hexagonal TlTa8W6Si14N35 (#174)
functional: r²SCAN
ΔEf: -1.13 eV atom⁻¹

orthorhombic arsenic anhydride (#62)
functional: r²SCAN
ΔEf: -0.84 eV atom⁻¹
observed: As2O5 (P212121): formation enthalpy = -924.9 kJ/mol

Fe2AlGe (Fm-3m)
functional: r²SCAN
ΔEf: 0.03 eV atom⁻¹

NiCuAl3 (I4mm)
functional: r²SCAN
ΔEf: -0.30 eV atom⁻¹